First-principles data

GGA-PBEsol predicts that ZnGeN2 (R-3m) has an elastic stiffness constant C13 of 94.14 GPa, an elastic stiffness constant C33 of 419.9 GPa, an elastic stiffness constant C44 of 54.47 GPa, a Poisson's ratio νH in the Hill approximation of 0.297, a polycrystalline longitudinal sound velocity of 6.950 km s⁻¹ and a transverse wave speed cT in a polycrystalline solid of 3.732 km s⁻¹.
optB86b-vdW gives ordered Sc0.5Ga0.5N (R-3m, no. 166) a calculated direct gap Eg,dir of 2.781 eV.
DFT-LDA predicts that NaH (Fm-3m, no. 225) has a conduction-band effective mass of 0.44 mₑ.
Experimentally, Ta2C (P-3m1) has a = 3.104, c = 4.939 Å (anti-CdI2 type, neutron powder diffraction) and a density of 15.1 g/cm³ (298 K). GGA-PBEsol predicts that alpha-Ta2C has a length of lattice vector a of 3.095 Å, a c of 4.921 Å, a volumetric mass density of 15.21 g/cc and an average nearest-neighbor distance of 2.178 Å.
GGA-PBEsol gives tetragonal GeO2 (under biaxial strain of +3% in the (001) plane, other dimensions fixed) an E(ε) − E(0) of 20.62 meV/atom and an average in-plane stress (tensile positive) of 10.92 GPa.
PET-OMat-S (machine-learned potential) predicts that BeCdSSe (P3m1, no. 156) has a softest optical mode frequency at q = 0 (negative if unstable) of 64.05 cm⁻¹, a mean phonon thermal conductivity κph at a temperature of 300 K of 11.33 W/(m K), a lattice thermal conductivity perpendicular to the c axis at 300 K of 12.20 W/(m K), a lattice thermal conductivity κL along c at 300 K of 9.597 W/(m K) and an average lattice thermal conductivity of the isotopically pure crystal at 300 K of 11.94 W/(m K).
DFT-LDA predicts that YP6 (Pm-3m, no. 221) (remark: without LO-TO splitting) has a maximum zone-center phonon frequency (no LO-TO splitting) of 501 cm⁻¹.
Experimentally, ZnO (hexagonal) at ambient pressure has a band gap of 3.3 eV (4 K, direct). HSE06@PBE predicts that rock-salt ZnO (Fm-3m) (at 6 GPa) has a calculated VBM–CBM gap of 2.91 eV.